* aqueous conversion of [TiO(C3H2O4)(H2O)3] (distorted octahedral, singlet, ligand bound by 2 carboxyl O) to [Ti(C3H3O4)(OH)3(H2O)] (octahedral, singlet, ligand bound by 2 carboxyl O, protonated at carboxyl O), balanced by liquid water; ligand, in any protonation state: malonate: r²SCAN-D4/SMD//B3LYP-D4 with no outer waters (remark: not checked against measurements) standard Gibbs energy difference (products − reactants) at 25 °C -0.1 kJ mol⁻¹
* beta-Ga<sub>2</sub>O<sub>3</sub> (C2/m) containing 3.2×10²¹ bromine atoms per cubic centimeter in place of 5.56% of its oxygen atoms, periodic array of neutral dopants, site beside 3 Ga (1 of them tetrahedral), at the undoped r2SCAN lattice, no spin-orbit coupling: LAK on r²SCAN geometries (remark: not checked against measurements; forms that distort the whole host were lower) number of conduction electrons per impurity atom 1